Crystal	Case	Functional	Remark	Solute-induced increase in specific grain boundary resistance [fΩ m²]	Resistance-area product [fΩ m²]	⟨R⟩, average electron reflection probability [%]	Landauer conductance per unit area [×10¹⁵ S/m²]
H at the Σ7 (321)[-111] symmetric tilt grain boundary in fcc Ir	interstitial, 1.21 solute atoms per nm²	LAK + Landauer transport	the same calculation in r2SCAN missed its lab check on pure metals' clean boundaries; may not be converged	-0.037	0.780	60.6	0.7771
Mn at the Σ7 (321)[-111] symmetric tilt grain boundary in fcc Cu	substituting for Cu, 1.05 solute atoms per nm²	LDA + Landauer transport	the same calculation in r2SCAN missed its lab check on pure metals' clean boundaries; the functionals differ widely on the added resistance; what a magnetic solute adds depends strongly on the functional; may not be converged	0.029	0.180	17.1	0.9503
Ru at the Σ5 (001) twist grain boundary in bcc Mo	substituting for Mo, 2.01 solute atoms per nm²	PBEsol + Landauer transport	the same calculation in r2SCAN missed its lab check on pure metals' clean boundaries; may not be converged	0.070	1.14	59.2	0.5194
Al at the Σ9 (114)[1-10] symmetric tilt grain boundary in fcc Rh	sitting substitutionally on Rh positions, solute excess counted as 3.26 solute atoms per nm²	LAK + Landauer transport	the same calculation in r2SCAN missed its lab check on pure metals' clean boundaries; may not be converged	0.045	0.444	51.5	1.159
W replacing Cu at the (211) twin in θ-phase CuAl2	segregant areal density 2.71 nm^-2	PBEsol + Landauer transport	the same calculation in r2SCAN missed its lab check on pure metals' clean boundaries; may include another fault beside the boundary; may not be converged	0.268	1.14	52.8	0.4654
Cl at the Σ5 (310)[001] symmetric tilt grain boundary in bcc W	sitting substitutionally on W positions, solute excess counted as 3.15 solute atoms per nm²	LAK + Landauer transport	the same calculation in r2SCAN missed its lab check on pure metals' clean boundaries; the solute changed the boundary's structure; may not be converged	0.86	2.14	62.1	0.2902